According to rigid-ion Morse (force field), Ba2SrTi3O9 in Pm (biaxial ε_∥ = -1.6%, (001) plane) (remark: doubtful) has a volume of 12.4 Å3/atom.
At the GFN1-xTB (tight binding) level, HfSi5N8 in I-4 shows a volume of 11.0 Å3/atom.